First-principles data

* missing In atom near the Al₂O₃/InP(001) interface, In-terminated on the InP side, depth 3.5 Å into InP from interface 1 (top cation-terminated InP(001)/Al₂O₃ interface), bonded to 4 P: HSE06 hybrid DFT (remark: one site in one model; one charge is only metastable; the defect moves or rebonds away from this site; includes a wider rearrangement of the stack; this method missed its lab check) transition level above valence band of InP (0/-1) 1.46 eV, transition level below conduction band of InP (0/-1) -0.14 eV, transition level above valence band of amorphous Al2O3 (0/-1) 3.20 eV, transition level below conduction band of amorphous Al2O3 (0/-1) 2.23 eV